DFT results

TiCoB3 (space group Cmcm) was studied in r²SCAN, where its N(E) within ~0.4 eV of E$_F$ equals 0.246 states/eV per atom.
Within PBEsol+DMFT, CrHfCN (space group I-4m2) (1 + 1 superlattice) is found to have a largest screened d-shell local moment in the paramagnetic phase of 2.558 μ_B and a maximum instantaneous local moment of a d shell of 2.902 μ_B.